isotropic Eliashberg theory in r2SCAN run on SmRh3B2 (P6/mmm) finished: r2SCAN superconducting transition temperature from isotropic Eliashberg theory = 4.0 K
isotropic Eliashberg theory in r2SCAN run on Pd₂AgCd (I4/mmm, tetragonal) finished: r2SCAN superconducting transition temperature from isotropic Eliashberg theory = 0.0 K